Compound & Space group & System & Functional & Remark & Result \\
\hline
O2Si & #180 & +1.5% (11-20) biaxial strain & non-SCC DFTB (tight binding) & - & strain energy per atom 3.969 meV/atom; mean in-plane stress (negative in compression) 3.265 GPa \\
InAl2PAs2 & I-4m2 & at 0.5 GPa & r2SCAN meta-GGA & - & lattice parameter a 4.053 Å; unit cell dimension c 17.22 Å; calculated density 4.104 g/cm^3; avg. NN distance r_NN 2.454 Å; minimum first-shell coordination distance d_min of As 2.448 Å; longest As–X distance (X = first-shell neighbor) 2.599 Å \\
FeMnNi6 & #123 & +0.75% (001) biaxial strain & SevenNet-0 (machine-learned potential) & - & atomic volume 11 A^3/atom \\
AlAs3GaIn2P & #8 & +2.4% (001) biaxial strain & PBE+D3 & - & hole effective mass (harmonic mean over directions) 0.090 m0 \\
GaN2Sc & #8 & - & DFT-LDA & - & formation enthalpy -1.6 eV per atom \\
AlO6Sc3 & #8 & under uniaxial strain of +1.6% in the [010] direction & PET-OMAD-S (machine-learned potential) & - & strain energy per atom 2.424 meV/atom; uniaxial normal stress (compression negative) 4.293 GPa \\
Bi3S3SbTe3 & - & 2D form, +2% equibiaxial in-plane strain & PBE+D3 & doubtful & ionization potential 5.6 eV \\
In2PSb & #156 & - & DFT-LDA & - & atomic volume 29 A^3/atom \\